DFT results

crystal	symmetry	theory	result	expt.
LiVO3	Pnma	r²SCAN+rVV10	density 2.67 g/cm³; energy above competing phases 23 meV/atom; cohesive energy 5.55 eV/atom	LiVO3 (monoclinic, C2/c): density = 3.0005 g/cm³
TiICl2	No. 63	r²SCAN+U+rVV10	density 3.43 g/cm³; energy above competing phases 38 meV/atom	-